Calculated properties

hybrid DFT (HSE06) run on ScPdSn (P-62c, #190), Cd_{Pd} (10-fold site), 1 in 12 (remark: doubtful) finished: density of states within about 0.4 eV of the Fermi level = 0.223 states/eV per atom
optB86b-vdW run on Cu2PSe4 (I-42m, #121), (101) slab, 14.5 Å film finished: work function = 5.46 eV
rVV10 run on V2TiMoS8 (Pmm2), neutral Mo-on-V antisite (site 1 of 2), 24-atom cell finished: density of states within about 0.4 eV of the Fermi level = 0.529 states/eV per atom, spin polarisation near the Fermi level = -1.24 %, net spin moment of the cell = 2.522 μB, largest spin moment on one atom = 0.777 μB
SCAN+rVV10 run on MgZn3Si2O8 (C2, #5), neutral v_{Zn} (site 1 of 2), 28-atom cell, from the pure elements (remark: doubtful: it includes the strain energy of another functional's geometry) finished: formation energy = 7.11 eV
hybrid DFT (HSE06) run on Mg3Y2 (P4/mmm), (110) surface, 7.9 Å film finished: computed band gap = 0.00 eV
DFT (r2SCAN) run on SrAu2SnS4 (I222), (100) surface, 16.2 Å film finished: mean distance to the nearest neighbour = 2.402 Å, distance between the film's outermost nuclei = 16.62 Å, shortest distance between two atoms = 2.258 Å
DFT (r2SCAN) run on RhPdGa (I4mm, #107), (100) slab, 11.6 Å film finished: mean distance to the nearest neighbour = 2.504 Å, distance between the film's outermost nuclei = 10.08 Å, shortest distance between two atoms = 2.448 Å
DFT-PBEsol run on chalcopyrite AgAlSe2, Pd_{Ag}, 1 in 10 finished: net spin moment of the cell = 1 μB, largest spin moment on one atom = 0.448 μB